[PET-OMat-S (machine-learned potential)] RhIn2 (P4/mmm) (remark: without LO-TO splitting): highest-frequency Γ mode without LO–TO splitting = 196 1/cm